DFT results

At the r2SCAN+D3(BJ) level, CuP2VS6 (space group P2/c, No. 13) (remark: not the ground state) shows a density of states within about 0.4 eV of the Fermi energy of 0.466 states/eV per atom, a spin polarization near the Fermi level of 61.33 % and a highest spin moment of any atom of 2.105 μB.
At the r2SCAN level, barium tantalum sulfide (BaTa4S6) (space group P4/mmm, No. 123) shows a density of states within about 0.4 eV of the Fermi energy of 0.269 states/eV per atom, an arithmetic mean of the Voigt and Reuss shear moduli of 69.39 GPa, a Hill Young's modulus E_H of 171.6 GPa, an elastic modulus C11 of 288.6 GPa, an elastic modulus C12 of 48.06 GPa and an elastic modulus C13 of 51.51 GPa.